Simulation summary

Task: estimate the r²SCAN result for an O atom (bonded to 2 In and 1 Zn; 2.64 Å from the defect) at interstitial H (charge -1; as H on metal; nearest metals Ga at 1.6 Å, Zn at 2.0 Å, Ga at 2.7 Å, Ga at 2.8 Å and Zn at 3.0 Å) in amorphous InGaZnO4 (cooled at 3 K/ps) (remark: not checked against measurements; a learned potential made the glass; usually not the lowest form at this charge; without the cell's charged background, about 0.2 eV higher per unit of positive charge; with the core hole its sign may differ).
Answer: initial-state ΔBE(O 1s) vs. the O mean in the defect-free film -0.43 eV and O 1s binding energy shift in the initial-state approximation, relative to the same atom without the defect 0.04 eV